Calculated properties

| Crystal | Case | Theory | Remark | ⁷¹Ga quadrupole coupling constant (C_Q) [MHz] | η (EFG) |
|---|---|---|---|---|---|
| reduced-density amorphous InGaZnO₄ (ρ = 5.53 g cm⁻³) | Ga atom (bonded to 4 O; to 5 O without the defect; 2.44 Å from the defect) at an O vacancy holding one H (charge +1; as H on metal; the missing O was bonded to 3 Ga and 1 Zn; nearest metals Ga at 2.1 Å, Zn at 2.2 Å, Ga at 2.4 Å, Ga at 2.5 Å and Ga at 3.1 Å) | r2SCAN meta-GGA | such values missed their lab check; a learned potential made the glass; the structure isn't a minimum in HSE06 | -16.1 | 0.77 |